Calculated properties

crystal & system & method & remark & height of the only peak in the O K-edge absorption cross-section [Mb] \\
\hline
amorphous In-Ga-Zn oxide (In:Ga:Zn = 1:1:2) & mean spectrum of 8 random O atoms, defect-free, quenched sample 1, 1 eV broadening, energy scale calibrated to ZnO's measured peak & LAK with a full core hole on r2SCAN geometries & not checked against measurements; a learned potential made the glass & 0.90 \\